K₃Na₂Hg₃ (P6₃/mcm, no. 193) by r2SCAN, for the best-conducting or the mean polarisation -> energy of the first plasmon for the polarisation of highest conductivity or averaged over polarisations 3.75 eV
CdZnSi₂As₄ (P222₁, no. 17) by r2SCAN+rVV10 -> ρ 4.93 g/cm^3, cohesion energy 3.32 eV per atom
LiMgTl₂ (Fm3̄m, no. 225), wavelength: 250, thickness: 10 by PBEsol, from the optical spectrum -> conduction-electron plasma energy 9.15 eV
LiTmSn₂ (Cmcm, no. 63) by DFT-r2SCAN -> formation energy from the elements -0.4 eV per atom